A titanium dopant on a gallium site (next to 4 P) in In$_4$Ga$_2$P$_3$Sb$_3$ (space group P3m1, No. 156) (dopant: Ti, 16.7%) was studied in LDA (remark: doubtful: the moment doesn't fit the electron count, so bands are partly filled on this k-mesh), where its calculated highest occupied to lowest unoccupied eigenvalue gap equals 0.000 eV.